DFT results

Task: estimate the rev-vdW-DF2 result for the RuCl4* → RuCl3* + Cl* reaction on N(CH3)2-precovered (4.1 N(CH3)2/nm²) RuSi(110) of CsCl type with Ru/Si termination (cell cross-section 0.97 nm^2) (remark: the saddle has no imaginary mode on a rigid slab; the surface itself rearranges; the layer rearranges into a higher form than its reference, and a lower one may exist).
Answer: d<sub>TS</sub>(Ru-Cl), breaking bond 3.09 Å, transition-state net Bader charge of the adsorbate -1.31 e and ZPE correction to E<sub>a</sub>,fwd -0.03 eV